DFT results

The (100) surface plane of FrNaH2 (No. 129) (18.0 Å film) was studied in HISS, where its ionization energy equals 4.48 eV.

Within r2SCAN+D3(BJ), ordered Ta0.25Nb0.75Pt3 (No. 42) (remark: doubtful: it includes the strain energy of another functional's geometry) is found to have a formation energy from the elements of -0.74 eV/atom.

Within TPSS, a Vac_Ti^{0} center (site 1 of 2) in TiMoC (No. 160) (24-atom cell, from the pure elements) (remark: doubtful: it includes the strain energy of another functional's geometry) is found to have an E_form of 4.28 eV.

The (110) surface of Pd5Zn4Al (P4/mmm) (8.6 Å film) was studied in HSE, where its E_vac − EF equals 4.68 eV.

Within r2SCAN+D3(BJ), ordered Sn0.5Si0.25Ge0.25N (No. 8) is found to have a mean electronic dielectric constant ε∞ of 9.048 and a long-wavelength index of refraction (isotropic average) of 3.008.

Within r2SCAN+SOC, a Ba_Mg^{0} center in Ba3Mg2Zn (No. 123) (24-atom cell) is found to have a D(E) averaged from about 0.4 eV below to about 0.4 eV above EF of 0.908 states/eV per atom.

Within r2SCAN+D3(BJ), a Sb_S center in InHS (No. 2) (1 in 8) is found to have a calculated width of the largest electronic gap close to EF of 1.143 eV and a calculated E_gap (HOMO-LUMO) of 0.096 eV.

The (10-10) surface of BaCaF2 (R-3m) (5.0 Å film) was studied in r²SCAN (remark: doubtful), where its E_vac − EF equals 2.61 eV.

The (001) surface plane of beryllium diphosphide (No. 14) (10.3 Å film) was studied in HSEsol, where its ionization energy equals 5.61 eV.

ordered YCd0.5Mg0.25Zn0.25AsO (No. 121) was studied in SevenNet-0 (machine-learned potential), where its Hill-averaged shear modulus GH equals 23.31 GPa, its Young's modulus (Voigt–Reuss–Hill average) equals 62.67 GPa, its ω_max(Γ) of the simulation cell equals 472.9 1/cm, its energy relative to the composition-weighted average of Y2CdZnAs2O2 and Y2CdMgAs2O2 in their P-4m2 forms equals -0.899 meV per atom, its Voigt-Reuss-Hill Poisson ratio ν_VRH equals 0.344 and its speed of sound (longitudinal, polycrystalline) equals 4.160 km/s.

The (110) surface plane of Ir2Ni (No. 71) (13.0 Å film) was studied in EV93, where its E_vac − EF equals 4.75 eV.

A N_i^{0} center in Sr3GaO (No. 221) (40-atom cell, from the pure elements) was studied in TM (remark: doubtful: it includes the strain energy of another functional's geometry), where its E_form equals -0.48 eV.

Within AM05, a Ge_Al center in Sr3Pt4Al4 (No. 121) (1 in 12) is found to have a D(E) averaged from about 0.4 eV below to about 0.4 eV above EF of 0.424 states/eV per atom.

Within DFT-LDA, a Vac_S^{0} center (site 2 of 2) in ordered Rb0.5K0.5ScS2 (No. 187) (32-atom cell) is found to have a calculated E_gap (HOMO-LUMO) of 0.000 eV.

Y4ScSe7 (No. 8) was studied in vdW-DF2, where its D(E) averaged from about 0.4 eV below to about 0.4 eV above EF equals 0.267 states/eV per atom.

Within HISS+SOC, a sheet of CuSe2Cl (P21/c) (3 layers) is found to have a calculated band-gap energy of 1.93 eV. Experiment gives bulk CuSe2Cl (P21/c) an optical gap of 1.6 eV (single crystal, 298 K, spectral reflectance).